First-principles data

We ran HSE06 with spin-orbit coupling on Tl3SbSe4 in I-43m and found that its difference between the direct and fundamental band gaps (HSE06+SOC) is 0.17 eV and its decrease in the HSE06 bandgap on including SOC is 0.07 eV. When boron phosphide (BP) in P6_3mc is calculated with HSE06 with spin-orbit coupling, the difference between the direct and fundamental band gaps (HSE06+SOC) is 1.93 eV and the decrease in the HSE06 bandgap on including SOC is 0.02 eV. We ran HSE06 with spin-orbit coupling on Sn2TeS in P2_1/m and found that its difference between the direct and fundamental band gaps (HSE06+SOC) is 0.14 eV and its decrease in the HSE06 bandgap on including SOC is 0.04 eV. When alpha-BiB3O6 in C2 is calculated with HSE06 with spin-orbit coupling, the difference between the direct and fundamental band gaps (HSE06+SOC) is 0.27 eV and the decrease in the HSE06 bandgap on including SOC is 0.43 eV.